DFT-PBEsol predicts that NbHfN<sub>2</sub> (space group P-6m2, No. 187) has a density of states within about 0.2 eV of the Fermi level of 0.418 states/eV per atom, a mean Fermi velocity of 3.591 10⁵ m/s, a shear modulus (Hill average) of 185.0 GPa, a Young's modulus (Hill average) of 458.1 GPa, an elastic constant C11 of 535.3 GPa and an elastic constant C12 of 177.3 GPa.
DFT (LDA) predicts that ordered Ga<sub>0.5</sub>Al<sub>0.5</sub>N (space group R-3m, No. 166) (keeping the InAlN<sub>2</sub> lattice) has a mean electron effective mass of 0.27 m_e.
DFT-PBEsol predicts that ordered Mg<sub>0.5</sub>Zn<sub>0.5</sub>O (space group P3m1, No. 156) (biaxial ε<sub>∥</sub> = +1%, (0001) plane) has a volume of 11.9 Å³/atom.
PET-OMat-S (machine-learned potential) predicts that ScLiS<sub>2</sub> (space group R-3m, No. 166) (under 2 GPa pressure) has a volume of 17.4 Å³/atom.